Calculated properties

| formula | space group | method | remark | result |
|---|---|---|---|---|
| MnPd5Cu6 | Immm, No. 71 | DFT-r2SCAN | - | net spin moment 0.0 μ_B/atom |
| MnPtSb | F-43m | DFT-r2SCAN | - | Mn 3d projected DOS at the Fermi level (states/eV per Mn atom) 0.21; Pt 5d projected DOS at the Fermi level (states/eV per Pt atom) 0.18; Sb 5s projected DOS at the Fermi level (states/eV per Sb atom) 0.044; Sb 5p projected DOS at the Fermi level (states/eV per Sb atom) 0.33 |
| BiO(NO3) | Pcca, No. 54 | DFT-HSE06 | - | theoretical lowest direct bandgap 4.13 eV; theoretical band gap with SOC 3.43 eV; theoretical SOC-corrected minimum direct gap 3.45 eV |
| Ac3Ga5SnO14 | P321, No. 150 | DFT-HSE06 | - | theoretical lowest direct bandgap 4.97 eV; theoretical band gap with SOC 4.80 eV; theoretical SOC-corrected minimum direct gap 4.90 eV |
| La3Fe2Al3 | C2/m, No. 12 | DFT-r2SCAN | - | average QTAIM charge of La 1.14 e; average QTAIM charge of Fe -1.28 e; average QTAIM charge of Al -0.28 e |
| PmHICl | R3m | r²SCAN+rVV10 | - | electron DOS effective mass 5.8 mₑ; conduction band effective density of states N_c at 300 K 3.5e+20 cm⁻³; gap to the next-higher conduction band 0.00 eV; hole effective mass m_p* 1.4 mₑ; m*_DOS,h 3.4 mₑ; N_v at 300 K 1.6e+20 cm⁻³ |
| MgVTeO6 | P-31c | DFT-r2SCAN | - | ΔH_f -2.0 eV atom⁻¹ |
| Er2CI2 | P-3m1, No. 164 | DFT-HSE06 | 4f levels left out | theoretical band-gap energy 1.1 eV |